Computed values

| formula | symmetry | system | theory | specific surface energy [J m-2] |
|---|---|---|---|---|
| BaPr2MnS5 (101) | I4/mcm | terminated by a half layer of S over S and Pr | r²SCAN | 0.75 |
| TaNb2Ir (101) | P42/mmc | terminated by a half layer of Nb over TaNb | r²SCAN | 3.07 |
| wolframite-type nickel(II) tungstate (010) | - | terminated by 2 O over Ni | r²SCAN+U | 0.78 |
| HfMoSi (100) | Pnma | terminated by Si over Mo | r²SCAN | 2.86 |
| lanthanum yttrium sulfide (LaYS3) | P21/m | (10-1) surface plane, terminated by S (out of LaS) over S, Y, La (out of LaS) and S | r²SCAN | 0.81 |
| CrBO3 | R-3c | (01-18) surface, ending in O over CrBO | r²SCAN+U | 1.68 |
| Bi2InS4Cl (20-3) | C2/m | terminated by S over a half layer of Cl, S and Bi | r²SCAN+rVV10 | 0.35 |
| HfTaSn (001) | I4/mmm | terminated by Hf over Sn | r²SCAN | 1.15 |
| BaAu2Al (101) | Pnma | terminated by Au over Ba and Au | r²SCAN | 0.78 |
| 2H Cu3Al martensite (001) | - | terminated by CuAl over 2 Cu | r²SCAN | 1.46 |
| V2PdC | R-3m | (10-14) surface, ending in V over PdC | r²SCAN | 1.97 |
| CuRuF6 (010) | P-1 | terminated by F over 2 F | r²SCAN | 0.18 |
| ordered BeGeAs0.5P1.5 (001) | C2 | terminated by a half layer of As over Be | r²SCAN | 1.19 |
| Ba3S4I2 (001) | C2/c | terminated by a half layer of S over I, S, 3 Ba, S, I and 2 S | r²SCAN+rVV10 | 0.50 |
| CaAu | Cmcm | (110) surface, ending in Ca over Au | r²SCAN | 0.81 |
| DySI (013) | Pmmn | terminated by I over Dy, I, S, S and Dy | r²SCAN+rVV10 | 0.29 |